Computed values

## 2nd TS for Si-Ge cleavage with HF<sub>2</sub>⁻(aq) as the etching species and the SiF<sub>3</sub>-Ge(GeH<sub>3</sub>)<sub>3</sub> cluster standing in for SiGe, 3 further explicit waters, etchant at 1 mol/L, associative path; at this point: Si-F forms and H transfer
ωB97M-V/SMD//B3LYP-D4 results
Si-Ge Wiberg bond order (bond to the leaving group): 0.81
intrinsic atomic orbital (IAO) charge on the Si center: 1.75 e
partial charge on the leaving germanium from intrinsic atomic orbital analysis: -0.20 e
forming-bond Si–F Wiberg index: 0.14

## first transition state in the aqueous cleavage of the Si-Ge bond of SiH-Ge at a corner of a ten-atom cage cut from silicon and capped with H, as on a (111) face, with Si elsewhere (a cluster model of SiGe) by F⁻, 3 further explicit waters, etchant at 1 mol/L, associative path; at this point: Si-F forms
ωB97M-V/SMD//B3LYP-D4 results
Si-Ge Wiberg bond order (bond to the leaving group): 0.85
intrinsic atomic orbital (IAO) charge on the Si center: 0.27 e
partial charge on the leaving germanium from intrinsic atomic orbital analysis: -0.03 e
forming-bond Si–F Wiberg index: 0.14

## intermediate 2 of the F⁻-induced Si-Ge bond cleavage of SiF<sub>3</sub>-Ge(SiH<sub>3</sub>)<sub>3</sub>, a cluster model of SiGe, in water, 3 further explicit waters, etchant at 1 mol/L, associative path; at this point: adduct
ωB97M-V/SMD//B3LYP-D4 results
Si-Ge Wiberg bond order (bond to the leaving group): 0.70
intrinsic atomic orbital (IAO) charge on the Si center: 1.79 e
partial charge on the leaving germanium from intrinsic atomic orbital analysis: -0.40 e
bond order (Wiberg) of the new Si–O linkage: 0.36

## intermediate state in Si-Ge bond cleavage by HF(aq) in SiGe modeled as the cluster SiH<sub>2</sub>(GeH<sub>3</sub>)-GeH<sub>3</sub>, 1 further explicit water, etchant at 1 mol/L, associative path; at this point: adduct
ωB97M-V/SMD//B3LYP-D4 results
Si-Ge Wiberg bond order (bond to the leaving group): 0.62
intrinsic atomic orbital (IAO) charge on the Si center: 0.72 e
partial charge on the leaving germanium from intrinsic atomic orbital analysis: -0.03 e
bond order (Wiberg) of the new Si–F linkage: 0.40